compound & case & theory & remark & work function of the adsorbate-covered surface [eV] \\
\hline
uncovered (111) face of silver & adsorbed product of the step ZnEt2 → ZnEt* + Et*, at a coverage of 0.87/nm² & r2SCAN on r2SCAN+rVV10 geometries & the product may have lower forms & 4.34 \\
uncovered (0001) face of ruthenium & intact adsorbed Ta(NtBu)(NEt2)3, at a coverage of 0.63/nm² & r2SCAN on r2SCAN+rVV10 geometries & - & 3.32 \\